First-principles data

We ran MS2 on TiSi2-type titanium digermanide and found that its density of states within about 0.2 eV of the Fermi energy is 0.354 states/eV per atom.
We ran DFT-PBEsol on ordered Sb₂S₁.₅Te₁.₅(010) (C2/m) (film thickness 6.1 Å) and found that its electron affinity χ is 4.46 eV.
We ran DFT-PBE on PtAgCu₃(11-20) (R3m) (film thickness 8.2 Å) and found that its nearest-neighbor distance averaged over all atoms is 2.530 Å, its vertical distance between the film's topmost and bottommost nuclei is 7.347 Å and its closest atom–atom distance is 2.440 Å.
When the (11-20) surface of indium fluoride (InF₃) (R-3c) (film thickness 13.5 Å) is calculated with HSE06@PBE, the ionization potential (IP) is 11.46 eV.
When Te on the Br site in Cs₃Rb₃Cl₃IBr₂ (Cmm2) (1/6 substitution) is calculated with DFT (LDA) (remark: doubtful: it includes the strain energy of another functional's geometry), the ΔE_sub is 3.47 eV.
When PdNiGeSi(010) (Pmn2₁) (film thickness 5.5 Å) is calculated with DFT-PBE, the E_vac − E_F is 4.58 eV.
When Cu on the Mg site (site 2 of 2) in ordered MgSn₀.₅Si₀.₅N₂ (I-4) (1/8 substitution) is calculated with DFT-PBE (remark: doubtful: the moment doesn't fit the electron count, so bands are partly filled on this k-mesh), the total spin moment per cell is 0.874 μ_B and the max. atomic spin moment m_s is 0.386 μ_B.
When P on the Se site (site 1 of 3) in SnPtSSe₃ (P3m1) (1/12 substitution) is calculated with rev-vdW-DF2 (remark: doubtful: it includes the strain energy of another functional's geometry), the ΔE_sub is 0.54 eV.
We ran HSE06@PBE on pyrite-type CdS₂(001) (Pa-3) (film thickness 9.4 Å) and found that its theoretical electronic band gap is 2.03 eV.
We ran PBE+D3(BJ) on ordered Si₂Sn₀.₅Ge₀.₅C (Pm) and found that its atomic volume is 16.7 Å^3/atom.
We ran DFT-PBE on ordered Zr₀.₅Ti₀.₅Ge(010) (Amm2) (film thickness 5.8 Å) and found that its specific surface energy is 1.51 J m-2.
We ran PET-OMAD-S (machine-learned potential) on LaAg₂ (Fd-3m) and found that its G_VRH is 14.42 GPa, its Hill-averaged Young's modulus is 40.50 GPa, its stiffness matrix element C11 is 90.33 GPa, its stiffness matrix element C12 is 60.69 GPa, its stiffness matrix element C44 is 14.16 GPa and its Hill-averaged Poisson ratio is 0.404.
When ordered Ta₀.₅Nb₀.₅PO₅ (P4mm) is calculated with DFT-PBE (remark: doubtful), the harmonic average of the effective mass of holes over crystal directions is 2.066 m_e.
We ran HSEsol on ordered YGa₀.₅In₀.₅N₂(11-20) (R-3m) (film thickness 5.0 Å) and found that its ionization potential (IP) is 3.81 eV.
When hcp yttrium is calculated with DFT-PBE, the density of states within about 0.2 eV of the Fermi energy is 1.942 states/eV per atom.
We ran PBE0@PBE on hexagonal diamond silicon(11-20) (H-terminated 11.5 Å slab) and found that its ionization potential (IP) is 5.32 eV.